When orthorhombic Hf₂ZrGeO₈ (No. 25) is calculated with GGA-PBEsol, the heat of formation is -3.1 eV atom⁻¹.
We ran rev-vdW-DF2 on rhombohedral PbSiSb₂ (No. 160) (at 1 GPa) and found that its average band velocity magnitude at EF is 8.529 10⁵ m/s.
We ran SevenNet-0 (machine-learned potential) on tetragonal ZrSn₃O₆ (No. 123) and found that its lowest zone-centre optic mode frequency (negative when imaginary) is -180.5 cm⁻¹.
We ran GGA-PBE on hexagonal Zr₃C₂ (No. 194) (on the lattice of Ta3C2) and found that its near-Fermi-level density of states (DOS, window half-width ≈ 0.2 eV) is 0.154 states/eV per atom.
We ran SevenNet-l3i5 (machine-learned potential) on SnSi3 (Fmm2) (+1.5% biaxial strain in the (010) plane) (remark: without LO-TO splitting) and found that its ω_max(Γ) is 410 cm⁻¹.
We ran GGA-PBEsol on Co5Pd (Amm2) (+3% biaxial strain in the (001) plane) and found that its magnetic moment per atom is 1.5 μB/atom.
When FeCoNi2 (I-4m2) is calculated with MACE-MPA-0 (machine-learned potential) (remark: without LO-TO splitting), the ω_max(Γ) is 247 cm⁻¹.
We ran r²SCAN on tetragonal Cd₂ZnSSe₂ (No. 119) and found that its hole effective mass mh* harmonically averaged over directions is 0.284 m₀.
We ran MACE-MPA-0 (machine-learned potential) on trigonal SnSi₃C₂Ge₂ (No. 156) (remark: without LO-TO splitting) and found that its ω_max(Γ) is 737 cm⁻¹.
We ran HSE06@PBE on a sheet of Mo2SeS3 (+2.4% uniaxial strain along a shortest lattice vector) and found that its theoretical smallest valence-to-conduction band gap at the same k-point is 2.180 eV.
We ran PET-MAD-S 1.6 (machine-learned potential) on ZrTi7Si8 (Pmmm) and found that its heat of formation is -0.5 eV atom⁻¹.
When trigonal Ge₃Sn₂C₃ (No. 156) (+1.2% uniaxial strain along [0001]) is calculated with rev-vdW-DF2, the mean atomic volume is 17 Å³/atom.
When monoclinic GeSiCSn (No. 8) (at 5 GPa) is calculated with r²SCAN, the d_max from Ge to its first coordination shell is 3.079 Å and the relative change in volume ΔV/V0 is -6.846 %.
We ran r2SCAN+rVV10 on SrSn3O4 (Cm) (remark: doubtful) and found that its hole effective mass mh* harmonically averaged over directions is 1.208 m₀.
When MgZn2S2Se (P3m1) is calculated with vdW-DF-C09, the hole effective mass mh* harmonically averaged over directions is 0.377 m₀.
Experimentally, unstrained ZnO (zinc blende, F-43m) has a band gap of 3.27 eV. We ran GGA-PBE on ZnO (F-43m) (+0.8% uniaxial strain along [111]) and found that its theoretical electronic band gap is 0.6 eV.